DFT results

amorphous silicon-nitrogen-oxygen-hydrogen (58 at.% Si, 15 at.% N, 10 at.% O and 17 at.% H, 2.235 g/cm3) by r²SCAN+rVV10 (remark: a learned potential made the glass; this method failed its lab check; its conductivities tend to be low) -> diffuson thermal conductivity (Allen-Feldman) at 300 K 0.629 W/m-K, thermal diffusivity a (T = 300 K) 0.360 mm²/s
amorphous Sb25Ge19Se56 by r²SCAN+rVV10 (remark: a learned potential made the glass; this method failed its lab check; its conductivities tend to be low) -> diffuson thermal conductivity (Allen-Feldman) at 300 K 0.160 W/m-K, thermal diffusivity a (T = 300 K) 0.120 mm²/s
amorphous arsenic-antimony-selenium-sulfur (17 at.% As, 50 at.% Sb, 24 at.% Se and 9 at.% S) by r²SCAN+rVV10 (remark: a learned potential made the glass; this method failed its lab check; its conductivities tend to be low) -> diffuson thermal conductivity (Allen-Feldman) at 300 K 0.169 W/m-K, thermal diffusivity a (T = 300 K) 0.125 mm²/s
amorphous indium-germanium-selenium (13 at.% In, 15 at.% Ge and 72 at.% Se) by r²SCAN+rVV10 (remark: a learned potential made the glass; this method failed its lab check; its conductivities tend to be low) -> diffuson thermal conductivity (Allen-Feldman) at 300 K 0.144 W/m-K, thermal diffusivity a (T = 300 K) 0.109 mm²/s